First-principles data

formula & space group & functional & density of states effective mass for electrons [m₀] & effective density of states in the conduction band at 300 K [per cm³] & energy separation to the next conduction band of the same spin [eV] & hole mass [m₀] & density-of-states mass m$_d$* for holes [m₀] & effective density of states for holes at T = 300 K [per cm³] \\
\hline
Cu$_3$Cr$_4$(PO$_4$)$_6$ & P$\bar{1}$ & r²SCAN+U & 14 & 1.3e+21 & 0.09 & 33 & 13 & 1.1e+21 \\